Simulation summary

compound	symmetry	case	theory	remark	result
m-HfO2	-	defect pair of Y replacing Hf and Sn replacing Hf, in the q = -1 charge state	DFT (r2SCAN)	-	Bader charge on a single O atom at 0.8 Å from the defect centre -1.31 e; Bader charge on a single O atom at 2.3 Å from the defect centre -1.31 e; Bader charge on a single O atom at 2.4 Å from the defect centre -1.30 e; Bader charge on a single O atom at 2.5 Å from the defect centre -1.36 e; Bader charge on a single Hf atom at 2.8 Å from the defect centre 2.64 e; average net Bader charge of 2 oxygen atoms at a distance of 3.0 Å from the defect centre -1.33 e
ordered Hf0.5Zr0.5O2	Pc	Ti replacing Hf, total magnetic moment 1 μB for q = -1 and 2 μB for q = -2	hybrid DFT (HSE06)	-	(-/2-) CTL above the VBM 5.09 eV; (-/2-) CTL below the CBM 0.52 eV
beta-Ga2O3	C2/m	K on Ga's site, charge +1, spin 3/2, on the Ga site with 4 O at a mean 1.84 Å, about C1 symmetry, nucleus: K with 6 O at 2.22 to 3.22 Å, part of the defect, 2.22 Å from the atom with the most spin	PBEsol on HSE06 geometries	a lower, rearranged state exists; the isotropic part lacks core polarization	isotropic ³⁹K hyperfine coupling a 4.09 MHz; anisotropic ³⁹K hyperfine constant b (A∥ = a + 2b) 2.18 MHz
O-covered Ta(110) at a coverage of 1.1 O atoms/nm², starting from the clean surface	-	reaction 1/2 O2(g) → O(surface), A = 0.92 nm² per surface cell	RPBE//r²SCAN+rVV10	r2SCAN+rVV10 missed its lab check	mean energy of reaction for building up this coverage from zero -4.56 eV
gallium zinc oxide (amorphous, 5 Ga per 1 Zn)	-	Ga atom (bonded to 4 O; 3.31 Å from the defect) at an O vacancy with one H 2.2 Å away (charge -1; as H on metal; the missing O was bonded to 2 Ga and 1 Zn; the metals nearest to the vacant site are Ga at 1.6 Å, Ga at 1.7 Å, Zn at 2.4 Å, Ga at 3.0 Å and Ga at 3.1 Å)	LAK on r²SCAN geometries	such values missed their lab check; a learned potential made the glass; metals trap two of the electrons	⁷¹Ga quadrupole coupling C_Q (eQV_zz/h) 18.3 MHz
HfCl3(PH3) + Cl⁺ + 2e⁻ channel in the electron ionization of gas-phase HfCl4(PH3)	-	-	CCSD(T)//ωB97X-D3(BJ)	not checked against measurements	thermodynamic threshold (T = 0 K) 17.99 eV
pristine Ir(111)	-	surface Ir atom (bonded to 9 Ir, and to Cl and W of the adsorbate; 0.1 Å above the adsorbate-free surface's top heavy atom) beside the adsorbed product of the step WCl5 → WCl4* + Cl*, adsorbed at an areal density of 0.98/nm²	r²SCAN ΔSCF on r²SCAN+rVV10 geometries	its lab check passed, but had no case like this; the product may have lower forms	Ir 4f7/2 core-level binding energy relative to EF (calibrated against one experimental peak) 60.51 eV; Ir 4f7/2 BE shift from the substrate signal -0.30 eV; Ir 4f7/2 core-level shift excluding final-state screening, relative to the same line of the substrate -0.33 eV; relaxation contribution to the Ir 4f7/2 chemical shift with respect to the substrate peak 0.03 eV
one Sc atom on substrate-free monolayer 1H-MoSe2 with a Mo-centred vacancy including three of its first-shell Se atoms (cut from the top face)	-	initial adsorption site, atom arriving from below	r²SCAN+rVV10	this method missed its lab check	height relative to the layer mid-plane (negative below) -1.24 Å